rSCAN run on LaIrGe3 [I4mm] finished: V/N = 20.0 Å3/atom
GGA-PBEsol run on BaPbZr2O6 [#107] (remark: doubtful) finished: electron band mass = 0.58 m_e